First-principles data

Q: What does HSE06 ΔSCF on r²SCAN+rVV10 geometries give for a C atom (in C2H6Al; bonded to 3 H and Al; one of 2 alike) of the adsorbed product of the step O-SiMe3* + Al2Me6 → O-Al2Me5* + SiMe4 (earlier: SiMe3(NMe2) binds at O-H and loses NMe2 as HNMe2) on (101) surface of α-cristobalite SiO2 with a single-silanol density of 4.9 nm⁻² (surface coverage 0.61 nm⁻²) (remark: its lab check passed, but had no case like this; the product may have lower forms)?
A: The C 1s BE (vs. E_vac of the adsorbate-free surface, one-point calibration to experiment) is 288.98 eV.

Task: estimate the HSE06 result for monoclinic P21/c ZrO2 with 9.38% cation-site Mn doping and 4.69% of O sites vacant for charge compensation (fully relaxed, single Zr29Mn3O61 SQS).
Answer: εr^S (static, mean) 18.5, lowest principal static κ at fixed strain 16.3, intermediate principal component of the static permittivity tensor (clamped) 19.1 and largest principal static relative permittivity ε^S 20.2

Task: estimate the r²SCAN+rVV10 result for a t-Hf0.5Zr0.5O2 (001) slab in vacuum (P42/nmc, 2 cation layers) (3.6 x 3.6 x 5.2 Å reference cell for hkl, interleaved Hf and Zr planes, top and bottom surfaces each with 2 H2O adsorbed per 26 Å² cell) (remark: not checked against measurements; the film left that phase as it relaxed, and what it became depends on the search).
Answer: deviation of the cation interplanar spacing d_1,2 from its bulk value (planes indexed from the surface, averaged over the two film surfaces) -2.0 %

Q: What does HSE06 give for the point defect Y_Nb in ferroelectric lithium metaniobate?
A: The nearest-neighbor Y-O distance (charge state +4) is 2.09 Å, the off-centre displacement of the Y atom at charge +4 is 0.33 Å, the nearest-neighbor Y-O distance (charge state +2) is 2.11 Å, the off-centre displacement of the Y atom at charge +2 is 0.25 Å, the nearest-neighbor Y-O distance (charge state -2) is 2.15 Å and the off-centre displacement of the Y atom at charge -2 is 0.04 Å.

Task: estimate the r²SCAN+rVV10 result for monolayer WSe2 with an adsorbed In_4 cluster (energetically best mounded or standing shape).
Answer: shortest In-In distance in the cluster 2.73 Å, d_min(Se_surf) 2.98 Å, net atomic charge summed over the cluster, Bader method 0.50 e, net Hirshfeld spin moment of the cluster 0.0 Bohr magnetons and adhesion energy of the cluster to the support, without cluster relaxation energy (positive = attractive) 1.39 eV

Q: What does r2SCAN give for Ca-Ta co-doped h-BN-like GaN (16.7% Ca, 8.33% Ta of cation sites), constrained to be planar (fully relaxed, single Ga36Ca8Ta4N48 SQS) (remark: not checked against measurements)?
A: The total energy difference with respect to the wurtzite phase is 331.9 meV per formula unit.

Task: estimate the scalar-relativistic CCSD(T) result for a pair of neutral Lu and Tl atoms in vacuum (lowest electronic state found, relative to the separated-atom limit) (remark: not checked against measurements; lacks spin-orbit coupling, which matters here).
Answer: potential energy of interaction with the atoms 1.2 Å apart 133.1 eV, potential energy of interaction with the atoms 1.3 Å apart 88.57 eV, potential energy of interaction with the atoms 1.4 Å apart 59.54 eV, potential energy of interaction with the atoms 1.5 Å apart 40.17 eV, potential energy of interaction with the atoms 1.6 Å apart 27.18 eV and potential energy of interaction with the atoms 1.8 Å apart 12.27 eV

Task: estimate the r2SCAN result for In,Ta-codoped polar orthorhombic Hf0.5Zr0.5O2 (Pca2₁) with 3.12% In and 3.12% Ta on the cation sites (fully relaxed, single Hf15Zr15InTaO64 SQS).
Answer: εr^S (static, mean) 23.8, ε11^S (static, a = long axis) 20.7, static dielectric constant along b at fixed strain 26.0 and ε33^S (static, polar axis c) 24.8

Q: What does RPBE//r²SCAN+rVV10 give for the reaction SiH2Cl2(g) → SiHCl2* + H* (dissociative adsorption) at the two atoms of one dimer (bare Si and bare Si) on clean Si(001)-(2×1) with one subsurface Ga atom just below the reaction site (surface supercell of 2.36 nm²) (remark: not checked against measurements)?
A: The E_ads before reaction (negative = bound) is 0.19 eV and the ΔE_rxn from the separated reactants to the product is -1.57 eV.

Task: estimate the PBEsol ΔSCF on r²SCAN+rVV10 geometries result for a Si atom (bonded to 4 Cl) of intact adsorbed SiCl4 on bare (110)-oriented molybdenum surface (surface coverage 0.89 nm⁻²) (remark: not checked against measurements; at best metastable, as a reacted form is lower).
Answer: Si 2p3/2 BE shift from Si with 4 bonded Cl neighbors in SiCl4 vapor (WF of the adsorbate-free surface added) -2.26 eV

Task: estimate the r²SCAN + spin-orbit coupling result for GaPtZr (P-62c, #190) (cell and coordinates from the r²SCAN meta-GGA).
Answer: Fermi velocity averaged over the Fermi surface 2.64 ×10⁵ m/s

Q: What does rev-vdW-DF2 give for the intra-sublayer Se divacancy in free-standing 1T-phase monolayer SnSe2?
A: The ground-state charge for electron chemical potential at midgap is 1 e.

Task: estimate the rev-vdW-DF2 result for the reaction Ni(CH2CHCH2)Cp(g) + 2 SiH4(g) → NiSi2(s) + 4 C2H2(g) + 5 H2(g) (remark: this method missed its lab check, putting depositions too far uphill).
Answer: ZPE-uncorrected reaction energy (electronic energies only) 6.77 eV, free energy change of the reaction at 200 °C, 1 bar of each gas 2.24 eV, free energy change of the reaction at 300 °C, 1 bar of each gas 1.42 eV and free energy change of the reaction at 400 °C, 1 bar of each gas 0.59 eV

Q: What does transition-state theory on optB88-vdW//r²SCAN+rVV10 give for the reaction O-H* + MoCp2H2 → O-MoH(C5H5)2* + H2 (MoCp2H2 = bis(cyclopentadienyl)dihydridomolybdenum) on amorphous TiO2 surface with an OH density of 4.1 nm⁻² (supercell area 1.46 nm², p_gas = 10 Pa) (remark: r2SCAN+rVV10 missed its lab check on sticking probabilities; one patch of a glass that a learned potential made)?
A: The log10(net TOF / s⁻¹) at 150 °C, without competing reactions is -0.6, the log10(net TOF / s⁻¹) at 250 °C, without competing reactions is 1.9, the log10(net TOF / s⁻¹) at 350 °C, without competing reactions is 2.1 and the log10(net TOF / s⁻¹) at 450 °C, without competing reactions is 1.9.

Task: estimate the LAK on r²SCAN geometries result for a Zn atom (neighbours O at 1.92, 1.93 and 2.19 Å; H at 1.63 and 1.68 Å; nearest metal Zn at 2.80 Å; 1.63 Å from the defect) at an O vacancy holding two H (charge +1; as two H on metals; the missing O was bonded to 1 In, 1 Ga and 1 Zn; nearest metals Zn at 1.7 Å, Ga at 2.0 Å, In at 2.3 Å, Ga at 2.8 Å and Zn at 3.6 Å) in non-crystalline In–Ga–Zn oxide with [In]:[Ga]:[Zn] = 2:1:1 (remark: a learned potential made the glass; the structure isn't a minimum in HSE06; this form is never the stable one in HSE06).
Answer: s-orbital spin population in the atom's PAW sphere -0.010 electrons, np↑ − np↓ within the atomic PAW sphere 0.002 electrons and atomic d spin population ρd within the PAW radius 0.089 electrons

Q: What does DD-PBE0 give for H at an interstitial site in amorphous In-Ga-Zn oxide (In:Ga:Zn = 4:2:3 at. ratio) (168-atom model no. 1) (remark: a learned potential made the glass; the activation energy is too high, to judge by measurements; the highest saddle's energy is only estimated)?
A: The minimax barrier for long-range diffusion starting at the lowest-energy site, charge state +1 is 1.62 eV.